Computed values

With ωB97M-V/C-PCM//B3LYP-D4, we obtain for the aqueous Ge–O cleavage reaction between F⁻ and Ge(OH)3-OSiH3 (a molecular model of the oxide of SiGe) (A-type (associative) path, +1 explicit H2O, 1 M etchant) (remark: this method missed its lab check; the change with temperature is unreliable; with so few waters the barrier may be far off) a log₁₀(k_TST/s⁻¹) per bond (80 °C, [etchant] = 1 M) of 4.7.
Calculations on interstitial Ga in amorphous Ru80P20 (seeded in the largest open-volume sites and relaxed, site-averaged) with r2SCAN (remark: a learned potential made the glass) yield a Bader charge of Ga at rest of 0.56 e, a Bader volume of Ga at its equilibrium site of 10.5 Å3, a magnetic moment of Ga at rest (not at a saddle point) of 0 μ_B and a nearest-neighbor distance of Ga in the relaxed structure of 2.41 angstrom.
Calculations on the reaction Si-N + H2 → Si-H + H-N of one molecule with one Si-N bond in hydrogenated amorphous silicon carbonitride (a-SiCN:H, 21 at.% H, Si46N32C26H28 cell) (one bond picked for low TS energy, r = 1.87 Å, attacked Si coordination: 3 N + 1 C, leaving N coordination: 3 Si (108°, 133° to the bond)) with rev-vdW-DF2 on r²SCAN+rVV10 geometries (remark: not checked against measurements; the glass is a bond-switching model; this glass's gap and easiest reactions may be those of defects) yield a pre-reaction complex (PRC) formation energy from the free gas molecule and the empty glass host of 1.11 eV.
With PBEsol ΔSCF on r²SCAN+rVV10 geometries, we obtain for a surface O atom (bonded to 3 La, and to Mo of the adsorbate; 0.8 Å below the adsorbate-free surface's top heavy atom) beside intact adsorbed MoO2Cl2 on hydroxylated hexagonal La2O3(0001) (10.0 OH/nm²) (θ = 0.83 nm⁻²) (remark: its lab check passed, but had no case like this; one of several forms of this termination; the surface is metastable, as it has a lower form; partly dissociated, with a bond stretched by over 18%; a bond of the surface opens; a little less sure, as it converged slowly) an O 1s binding energy (referenced to the vacuum level of the adsorbate-free surface, calibrated to one measured line) of 534.00 eV.
With LAK with a full core hole on r²SCAN geometries, we obtain for an O atom (neighbours Ga at 1.81 Å (which has 4 O), Ga at 1.85 Å (4 O), Zn at 1.98 Å (4 O)) in amorphous In-Ga-Zn oxide (In:Ga:Zn = 1:2:1) (defect-free, quenched sample 5, rearranged to a lower form, 1 eV broadening, energy scale calibrated to ZnO's measured peak) (remark: not checked against measurements; a learned potential made the glass) a peak absorption cross section at the oxygen K edge (1st peak out of 3) of 1.09 Mb, an O K-edge absorption cross section at the 2nd of 3 peaks of 0.86 Mb and an O K-edge NEXAFS cross section at the 3rd of 3 maxima of 0.46 Mb.
Calculations on the near-interface indium dangling bond (backed by two phosphorus atoms and one oxygen atom) in a stack of Al2O3 on indium-terminated InP(001) (0.4 Å into the InP from interface 2, the lower cation-terminated (001) face of InP against Al2O3, total charge 0, reaction: In-H + H′2 → In-H′ + HH′) with r²SCAN+rVV10 (remark: one path at one site in one model; the products have a lower arrangement; not checked against measurements) yield a reverse activation energy of 0.41 eV and a ΔE = E_final − E_initial of 0.23 eV.
Calculations on the Ga vacancy plus 3 H near the interface of Al2O3 on GaN(0001) (Al2O3/GaN interface 1, gallium-polar (0001) orientation of the GaN, 0.8 Å into the GaN) with HISS (remark: one site in one model; the defect moves or rebonds away from this site; includes a wider rearrangement of the stack; an unsure charge correction; its depth differs with its charge; not checked against measurements) yield an Eb(3 H), free-atom reference, positive if bound, EF at EV(GaN) of 13.10 eV.
With harmonic transition-state theory on rev-vdW-DF2, we obtain for the reaction RhCl(CO)2* → RhCl(CO)* + CO* on Rh(211) precovered with 7.5 CO per nm² (1.07 nm² cell) (remark: this method missed its lab check on clean surfaces' barriers; the saddle has no imaginary mode on a rigid slab; any barrier to entering the layer is left out; the saddle is mainly another motion than the bond's breaking; may be too fast, as any rise to the separated fragments isn't counted) a base-10 logarithm of the reaction probability per incident gas molecule at 300 °C, if not blocked by the layer of 0.0.
Calculations on a single W adatom on Ta(110) with Cu in a quarter of its top layer with transition-state theory on RPBE with r²SCAN+rVV10's prefactor (remark: not checked against measurements; the added element's arrangement is assumed) yield a rate constant k_hop(25 °C) per path, easiest direction of 1.3e-09 s⁻¹, a rate constant k_hop(100 °C) per path, easiest direction of 2.7e-05 s⁻¹, a rate constant k_hop(250 °C) per path, easiest direction of 2.1 s⁻¹ and a rate constant k_hop(400 °C) per path, easiest direction of 1100 s⁻¹.
With r2SCAN, we obtain for diffusion of Ru along the Σ3 (112) symmetric tilt grain boundary with a [1-10] tilt axis in bcc Mo (remark: this method missed its lab check) a segregation energy from the energetically most favorable site in bulk molybdenum (negative if exothermic) of -0.43 eV.
Calculations on an F atom (bonded to Si, and to Hf of the surface) of intact adsorbed SiF4 on HfO2(001) (monoclinic, hydroxylated, bridging OH at 7.6 nm⁻²) (θ = 0.95 nm⁻²) with r²SCAN ΔSCF on r²SCAN+rVV10 geometries (remark: its lab check passed, but had no case like this) yield a F 1s binding energy (referenced to the vacuum level of the adsorbate-free surface, calibrated to one measured line) of 690.69 eV.
With harmonic transition-state theory on optB88-vdW//rev-vdW-DF2, we obtain for the reaction N2H4* → NH2NH* + H* on Ru(10-15) precovered with 8.9 O per nm² (1.35 nm² cell) (remark: the same calculation in rev-vdW-DF2 missed its lab check on clean surfaces' barriers; the layer rearranges into a higher form than its reference, and a lower one may exist; the search may have missed a lower arrangement of the layer; any barrier to entering the layer is left out) a base-10 logarithm of the reaction probability per incident gas molecule at 300 °C, if not blocked by the layer of 0.0.
With ωB97M-V/C-PCM//B3LYP-D4, we obtain for the oxidation of the Si–H bond in the silicon cluster model Si(SiH3)(OH)2–H by ClO⁻ in aqueous solution (stepwise oxidative pathway, 1 M etchant, 3 added explicit waters) (remark: this method missed its lab check; only the oxidant's O transfer was searched, and its Cl transfer may be much faster) a Gibbs free energy barrier at 25 °C (largest rise from the reactants or any preceding minimum) of 61.3 kJ mol⁻¹ and a log₁₀(k_TST/s⁻¹) per bond (25 °C, [etchant] = 1 M) of 2.0.
With ωB97M-V/SMD//B3LYP-D4 with no outer waters and a literature proton hydration energy, we obtain for the electrode reaction [Cu(C2H4NO2)(H2O)3]⁺ + e⁻ ⇄ [Cu(C2H4NO2)(H2O)] + 2H2O (aqueous) (ligand, in any protonation state: acetohydroxamate) (remark: this method missed its lab check; the method's mean absolute error on like measurements is 0.49 V) a standard potential E° vs. SHE of 0.20 V.
With BEEF-vdW on rev-vdW-DF2 geometries, we obtain for an ordered monolayer of the carboxylic acid C9H18O2 (R-COOH → RCOO* + H*, R = octyl, H* on a surface anion) on rutile SnO2, clean (110) surface (remark: not checked against measurements; sensitive to the slab's thickness; a small difference, which magnifies errors; at one density or more, not every molecule is bonded to the surface; at one density or more, protons moved, so the layer isn't quite the equation's product) a ΔE_rxn per additional molecule for a coverage change from 3.11 to 4.66 nm⁻² (exothermic if negative) of -0.7 eV.
Calculations on an antiparallel bilayer of CdCl2 on GaSe in AbbA BaC stacking (sites lettered from the bottom, anions in capitals, strained to a common lattice) with r²SCAN+rVV10 (remark: not checked against measurements) yield a VBM relative to the vacuum level above (at 0.21 of the way from Γ to K) of -5.980 eV, a fraction of the VBM state localized on layer 1 from the bottom of 97 %, a fraction of the VBM state localized on layer 2 from the bottom of 3 %, an E_CBM at Γ w.r.t. the vacuum above the top surface of -3.765 eV, a CBM weight on layer 1 from the bottom of 55 % and a CBM weight on layer 2 from the bottom of 45 %.
Calculations on the vacancy-lanthanum pair (V_O–La_Al) in alpha-Al2O3 (space group #167) (net magnetization 0 μB (q = +2), 1 μB (q = +1), metastable geometry for q = +1) with HISS (remark: this method missed its lab check) yield a (2+/+) CTL above the VBM of 5.02 eV and a (2+/+) CTL below the CBM of 4.42 eV.
With HSE06 on r²SCAN geometries, we obtain for an O atom (bonded to 3 In; 3.78 Å from the defect) at interstitial H (charge +1; as a hydroxyl; nearest metals In at 2.4 Å, In at 2.6 Å, Zn at 2.8 Å, In at 2.8 Å and In at 2.8 Å) in amorphous In-Zn oxide (In:Zn = 5:1) (remark: such values missed their lab check; a learned potential made the glass) a nuclear quadrupole coupling constant C_Q of ¹⁷O of 5.64 MHz.
Calculations on SiBr4 + TiCl4 → SiBr3Cl + TiBrCl3 (gas-phase ligand exchange) with r²SCAN-D4//ωB97X-D3(BJ) (remark: not checked against measurements) yield an enthalpy of activation at 298 K (singlet pathway, from separated reactants) of 117.8 kJ mol⁻¹.
With RPBE//r²SCAN+rVV10, we obtain for the reaction Al(CO)* + CO(g) → Al(CO)2* at a top Al atom (originally bonded to 5 F) on a-AlF3 (surface area of 1.39 nm² per cell) (remark: not checked against measurements; a state may be metastable; one site of one small amorphous model) a reaction energy of ligand uptake of 0.62 eV.
With optB88-vdW on rev-vdW-DF2 geometries, we obtain for an ordered monolayer of the carboxylic acid C8H8O2 (R-COOH → RCOO* + H*, R = benzyl, H* on a surface anion) on bare m-WO3(001) surface (remark: not checked against measurements; a small difference, which magnifies errors; at one density or more, protons moved, so the layer isn't quite the equation's product) a ΔE_rxn per additional molecule for a coverage change from 1.84 to 3.69 nm⁻² (exothermic if negative) of -2.0 eV.
With rev-vdW-DF2, we obtain for CH2CCHCCH2 adsorbed on Al/Cu-terminated η2-CuAl(001) (axes b < c < a) (remark: this method missed its lab check) a ΔEf [CH4(g)/H2(g) reference] of 5.53 eV.
Calculations on interstitial Co in amorphous Zn2SiO4 (charge state q = +2, electron chemical potential at midgap, average over the cells' most stable sites) with r²SCAN+rVV10 on r²SCAN geometries (remark: not checked against measurements; a learned potential made the glass) yield an E_sol (ref. bulk Co) of -0.69 eV and a solution energy relative to a free cobalt atom of -5.58 eV.
Calculations on a Zn atom (bonded to 4 O; 3.58 Å from the defect) at an O vacancy holding one H (charge +1; as H on metal; the missing O was bonded to 2 In and 2 Zn; nearest metals Zn at 1.8 Å, In at 2.0 Å, In at 2.5 Å, Zn at 2.7 Å and In at 3.5 Å) in In-Ga-Zn oxide (amorphous, 2:1:3 metal atomic ratio) with LAK on r²SCAN geometries (remark: such values missed their lab check; a learned potential made the glass) yield a QCC C_Q for Zn-67 of 21.4 MHz.
Calculations on an O atom (bonded to 3 In and 1 Ga; 2.78 Å from the defect) at an O vacancy (charge 0; the missing O was bonded to 1 In and 2 Ga; nearest metals Ga at 1.5 Å, In at 2.1 Å, Ga at 2.1 Å, In at 3.0 Å and In at 3.5 Å) in In-Ga-O in the amorphous phase (In:Ga at. ratio 2:1) with HSE06 on r²SCAN geometries (remark: such values missed their lab check; a learned potential made the glass) yield a nuclear quadrupole coupling constant C_Q of ¹⁷O of 2.37 MHz.
With HISS, we obtain for a C dangling bond (backed by three Si, a C adatom over a second-layer C) with added F near the interface of SiO2 on the polar faces of 4H-SiC (model 2) (0.4 Å into the amorphous SiO2 from interface 1, the Si face, (0001), of 4H-SiC against SiO2) (remark: one site in one model; the site was built around H, so may be tight; a lower structure may be missing; not checked against measurements) a passivation reaction energy referenced to F2 molecules, with the Fermi level at midgap of 4H-SiC (negative = exothermic) of -3.08 eV and a passivation energy ΔE_pass with HF as precursor and 1/2 H2 as by-product (negative = exothermic), EF at midgap of 4H-SiC of -0.04 eV.
Calculations on a threefold-coordinated Si atom with one dangling bond and three Si neighbours, near the interface between HfO2 and Si(001) (0.6 Å into the Si from interface 1, the upper (001) face of Si against HfO2, total charge 0, reaction: Si-H + H2O → Si-OH + H2) with r2SCAN (remark: one path at one site in one model; not checked against measurements) yield an initial state (IS) energy with the noninteracting neutral passivated defect and H2O gas molecule as the reference of -0.18 eV, an ETS − [E(neutral passivated site) + E(H2O, gas)] of 1.57 eV and a FS energy vs. lone neutral passivated center and H2O(g) of -0.02 eV.
With PBEsol at r²SCAN's lattice, we obtain for the hydrogen-hydrogen pair (H_i–H_i) in zinc-blende AlAs (Q = 0, nearly D2d site symmetry) a H–H bond length at the defect (64-site supercell, single k-point) of 0.792 angstrom.
With PBEsol ΔSCF on r²SCAN+rVV10 geometries, we obtain for a Cl atom (in Cl4Hf; bonded to Hf; Cl-Hf 2.34 Å; one of 2 alike) of reacted HfCl4 (turned into Cl4H2HfS (with H2S from the slab, on S and Zn)) on zinc-blende ZnS(110) with one H2S per top-layer Zn, one third dissociated to SH + H (θ = 0.82 nm⁻²) (remark: not checked against measurements; the surface is metastable, as it has a lower form; other products may be lower) a Cl 2p3/2 core-level shift (CLS) from the line of Cl bound to Hf in gas-phase HfCl4 of -2.54 eV.
With rev-vdW-DF2//r²SCAN+rVV10, we obtain for the ligand transfer F* + In(CH3)3 → CH3* + InF(CH3)2, which hands CH3 to a top Zr atom (originally bonded to 5 F and 3 O) on fluorinated monoclinic ZrO2(-111), with 18.0 F per nm² (1.33 nm² cell) (remark: r2SCAN+rVV10 missed its lab check on barriers; a lower path may exist; the starting site has a lower form; the surface is metastable, as it has a lower form) an activation energy from the adsorbed state of 0.44 eV, a transition-state energy relative to the separated reactants of -0.01 eV and a reverse barrier height referenced to the adsorbed products of 0.20 eV.
With LAK on r²SCAN geometries, we obtain for an O atom (bonded to 2 In and 2 Zn; 3.36 Å from the defect) at an O vacancy with one H 2.6 Å away (charge -1; as H on metal; the missing O was bonded to 2 In and 2 Zn; the metals nearest to the vacant site are In at 1.6 Å, In at 1.9 Å, Zn at 2.6 Å, Zn at 2.7 Å and Zn at 2.9 Å) in In-Ga-Zn oxide (amorphous, 5:1:6 metal atomic ratio) (remark: such values missed their lab check; a learned potential made the glass; it may ionize in a larger cell; metals trap two of the electrons, and in HSE06 such forms are almost never as stable as charge +1) a nuclear quadrupole coupling constant C_Q of ¹⁷O of -2.26 MHz.
Calculations on a silver substitutional on titanium in tetragonal SrTiO3 (M_tot = 2 μ_B at q = -1, M_tot = 1 μ_B at q = -2) with r2SCAN (remark: depends on the cell's size; may include a distortion of the host itself; this method missed its lab check) yield a (−/2−) CTL above the VBM of 1.19 eV and a (−/2−) CTL below the CBM of 1.12 eV.